Simulation summary

With LAK on r2SCAN geometries, we obtain for an O atom (bonded to 2 In and 1 Ga; 2.94 Å from the defect) at an O vacancy holding two H (charge 0; as two H on metals; the missing O was bonded to 2 In and 2 Zn; nearest metals In at 1.9 Å, In at 2.2 Å, Zn at 2.3 Å, Zn at 2.3 Å and Ga at 3.4 Å) in underdense amorphous InGaZnO4 of density 5.24 g/cm³ (remark: such values missed their lab check; a learned potential made the glass) a C_Q(¹⁷O) of 4.55 MHz.